Crystal; Symmetry; Method; Remark; Result
trigonal Co2InGe2; No. 164; r²SCAN; without LO-TO splitting; highest phonon wavenumber at q = 0 (without LO–TO splitting) 321 cm^-1
Zr2HfTi3O2; Imm2; r²SCAN; -; "DOS near E_F (about ±0.4 eV) 0.531 states/eV per atom; highest zone-center phonon frequency of the computed cell 541.5 cm^-1; enthalpy of mixing ΔH_mix from the Cmmm end members ZrTi2O and ZrHf2O 11.14 meV/atom"